Simulation summary

HSE06+D3(BJ) predicts that Sn$_{4}$GaAl$_{3}$Te$_{4}$ (Pm, No. 6) has an alloy formation enthalpy from the R$\bar{3}$m parent compounds GaSnTe and AlSnTe of -1.205 meV/atom.